DFT results

At the r2SCAN+D3(BJ) level, Pt4Te3SSe4 (space group Cm) shows a density of states within about 0.4 eV of the Fermi level of 0.282 states/eV per atom, a highest zone-centre vibration of the computed cell of 285.9 cm⁻¹ and an energy of mixing from PtSSe and PtTeSe in the P2/m structure of 11.80 meV/atom.

According to DFT (r2SCAN), tetragonal CoGaGe (space group P4/nmm) has a density of states within about 0.4 eV of the Fermi level of 0.346 states/eV per atom, a spin polarisation near the Fermi level of 9.63 % and a largest spin moment on one atom of 0.731 μB.

According to hybrid DFT (HSE06), AlB2-type ScB₂ has a density of states within about 0.4 eV of the Fermi level of 0.223 states/eV per atom.

According to hybrid DFT (HSE06), Ca2SrMg (space group Cmmm) has a density of states within about 0.4 eV of the Fermi level of 0.867 states/eV per atom and a highest zone-centre vibration of the computed cell of 184.3 cm⁻¹.

According to DFT (r2SCAN), tetragonal V₃Ta₂NbC₆ (space group P4mm) has a density of states within about 0.4 eV of the Fermi level of 0.456 states/eV per atom.

According to optB86b-vdW, Fe2NiZnN (space group P4/mmm) has a density of states within about 0.4 eV of the Fermi level of 0.828 states/eV per atom, a spin polarisation near the Fermi level of -30.43 % and a largest spin moment on one atom of 2.000 μB.

At the DFT (r2SCAN) level, VMn2Cd (space group Cmmm) (remark: doubtful) shows a density of states within about 0.4 eV of the Fermi level of 0.418 states/eV per atom, a spin polarisation near the Fermi level of 3.29 %, a highest zone-centre vibration of the computed cell of 255.0 cm⁻¹ and a largest spin moment on one atom of 3.769 μB.

At the SCAN+rVV10 level, Mo5Al (space group P2/m) shows a density of states within about 0.4 eV of the Fermi level of 0.807 states/eV per atom.

At the SCAN level, TiNbWAl (space group I4/mmm) shows a density of states within about 0.4 eV of the Fermi level of 0.572 states/eV per atom.

According to DFT-PBEsol, monoclinic PdPt₃Te₄ (space group C2/m) has a density of states within about 0.4 eV of the Fermi level of 0.534 states/eV per atom, a shear modulus (Hill average) of 20.16 GPa, a Young's modulus (Hill average) of 57.53 GPa, a highest zone-centre vibration of the computed cell of 173.7 cm⁻¹, an energy of mixing from PdTe and PtTe in the P63/mmc structure of -2.941 meV/atom and a Poisson's ratio (Hill average) of 0.427.

According to SCAN, tetragonal CrW₃Sb₈ (space group P422) (remark: not the ground state) has a density of states within about 0.4 eV of the Fermi level of 0.616 states/eV per atom, a spin polarisation near the Fermi level of -4.75 % and a largest spin moment on one atom of 3.461 μB.

According to SCAN+rVV10, HfTa2V3C6 (space group P4mm) has a density of states within about 0.4 eV of the Fermi level of 0.505 states/eV per atom.

At the DFT (r2SCAN) level, TaNb2Hg6In3 (space group Cmmm) (on the lattice of TaNb2Au6In3) shows a density of states within about 0.4 eV of the Fermi level of 0.597 states/eV per atom.

According to HSEsol, tetragonal BaSr₃Ni₄Si₄ (space group I4mm) (+1.5% biaxial strain in the (100) plane) has a density of states within about 0.4 eV of the Fermi level of 0.514 states/eV per atom, an energy relative to the unstrained cell of 2.362 meV/atom and a mean in-plane stress, positive in tension of 1.011 GPa.

According to HISS, monoclinic Ba₄Sr₆PdPt (space group C2/m) has a density of states within about 0.4 eV of the Fermi level of 0.824 states/eV per atom and an energy of mixing from Ba2Sr3Pd and Ba2Sr3Pt in the Immm structure of -1.295 meV/atom.

According to OFR2, Ti2Cr3Mo (space group R-3m) has a density of states within about 0.4 eV of the Fermi level of 0.680 states/eV per atom and an energy of mixing from TiCr2 and TiMo2 in the Fd-3m structure of 28.27 meV/atom.

According to HISS, orthorhombic TaVIr₂O₈ (space group Immm) (+0.5% biaxial strain in the (001) plane) has a density of states within about 0.4 eV of the Fermi level of 0.099 states/eV per atom, a largest spin moment on one atom of 1.016 μB, an energy relative to the unstrained cell of 1.305 meV/atom and a mean in-plane stress, positive in tension of 3.868 GPa.

At the DFT (r2SCAN) level, monoclinic Mn₈C₃N (space group C2/m) shows a density of states within about 0.4 eV of the Fermi level of 0.420 states/eV per atom, a spin polarisation near the Fermi level of -16.56 %, a highest zone-centre vibration of the computed cell of 658.0 cm⁻¹, a largest spin moment on one atom of 2.704 μB and an energy of mixing from Mn2N and Mn2C in the Pnnm structure of -8.675 meV/atom.

At the DFT (r2SCAN) level, orthorhombic V₃Ti (space group Cmmm) shows a density of states within about 0.4 eV of the Fermi level of 1.574 states/eV per atom and a highest zone-centre vibration of the computed cell of 262.2 cm⁻¹.

At the WC level, orthorhombic W₂InGaO₈ (space group Imm2) (at 1.5 GPa) shows a density of states within about 0.4 eV of the Fermi level of 0.444 states/eV per atom.

At the r2SCAN+rVV10+SOC level, orthorhombic VMo₂TaS₈ (space group Pmm2) (+4.5% shear strain between [010] and [100]) shows a density of states within about 0.4 eV of the Fermi level of 0.464 states/eV per atom.

At the MVS level, cubic MgInGa₄S₈ (space group F4̄3m) (-3% uniaxial strain along [111]) shows a density of states within about 0.4 eV of the Fermi level of 0.171 states/eV per atom.

At the hybrid DFT (HSE06) level, trigonal BaSr₂ZrAl₂O₉ (space group P3̄m1) (-1% biaxial strain in the (0001) plane) shows a density of states within about 0.4 eV of the Fermi level of 0.457 states/eV per atom, an energy relative to the unstrained cell of 2.376 meV/atom and a mean in-plane stress, positive in tension of -3.227 GPa.

According to r2SCAN+rVV10, orthorhombic Sc₄As₃S (space group Cmmm) has a density of states within about 0.4 eV of the Fermi level of 0.252 states/eV per atom.